Simulation summary

Crystal  Method  Mo-L bond length in the reactant (L = leaving ligand, bound through P) [Å]  Total Wiberg-Mayer bond index to the leaving ligand  Reciprocal of the compliance constant of the bond that breaks [N/m]  Bader charge of the leaving ligand in the reactant [e]  De to unrelaxed fragments [kJ/mol]
gas-phase reaction MoCl5(PH3) → MoCl5 + PH3  PBE0-D3(BJ)  2.585  0.50  94  0.25  120